Calculated properties

| Crystal | Space group | System | Theory | Surface energy σ [J/m^2] |
|---|---|---|---|---|
| Y-Zn compound YZn3 | No. 62 | (001) surface plane | DFT-r2SCAN | 1.27 |